Calculated properties

| Crystal | Case | Method | Remark | Stable charge across the gap of bixbyite In2O3 [e] |
|---|---|---|---|---|
| H-decorated Ge_In defect in the near-interface region of a-Al2O3 on bixbyite In2O3(001) | in bixbyite In2O3, 3.7 Å from interface 1 | r²SCAN | one site in one model; shallow levels aren't counted | 2 |